an N vacancy near the interface of pseudomorphic Al0.25Ga0.75N on GaN(0001), 4.2 Å into the GaN from interface 1, the Ga face, (0001), of GaN against Al0.25Ga0.75N, at a site bonded to 4 Ga by HSE06 hybrid DFT (remark: one site in one model; a metastable level; this method missed its lab check) -> thermodynamic charge transition level ε(+3/+2) referenced to the GaN valence band maximum 0.52 eV, CTL (+3/+2) depth below the GaN CBM 2.69 eV, thermodynamic charge transition level ε(+3/+2) referenced to the Al<sub>0.25</sub>Ga<sub>0.75</sub>N valence band maximum 0.77 eV, CTL (+3/+2) depth below the Al<sub>0.25</sub>Ga<sub>0.75</sub>N CBM 2.94 eV, thermodynamic charge transition level ε(+2/+1) referenced to the GaN valence band maximum 0.42 eV, CTL (+2/+1) depth below the GaN CBM 2.79 eV
near-interface V_N, SiO<sub>2</sub> on the polar faces of GaN, 3.9-Å depth in GaN relative to interface 1, (0001) (Ga-polar) GaN face adjoining SiO<sub>2</sub>, bonded to 4 Ga atoms by HISS (remark: one site in one model; a metastable level in HSE06; not converged with the cell's size; the same calculation in HSE06 missed its lab check) -> thermodynamic charge transition level ε(+3/+2) referenced to the GaN valence band maximum 0.94 eV
threefold-coordinated N with a dangling bond (bonded to three Ga) near the Al<sub>2</sub>O<sub>3</sub>/GaN(0001) interface, distance from interface 2 1.3 Å, within GaN, (000-1) N-face in contact with Al<sub>2</sub>O<sub>3</sub> by r2SCAN meta-GGA (remark: one site in one model; the same calculation in HSE06 failed its lab check on Si and SiC) -> thermodynamic charge transition level ε(0/-1) referenced to the GaN valence band maximum 0.96 eV
near-interface V_N, Si<sub>3</sub>N<sub>4</sub> on the polar faces of GaN, 1.2 Å inside the a-Si<sub>3</sub>N<sub>4</sub> layer, measured from interface 1 with the Ga-face (0001) of GaN, site bonded to 1 Ga atoms and 2 Si atoms by HISS (remark: one site in one model; the glass itself may hold the carrier; the same calculation in HSE06 missed its lab check) -> thermodynamic charge transition level ε(+1/0) referenced to the GaN valence band maximum 3.15 eV, thermodynamic charge transition level ε(0/-1) referenced to the GaN valence band maximum 3.35 eV